Calculated properties

Calculations on Mg4 S3 Te3 Zn2 in P3m1 with AM05 (remark: doubtful: it includes the strain energy of another functional's geometry) yield a formation energy per atom of -0.83 eV per atom.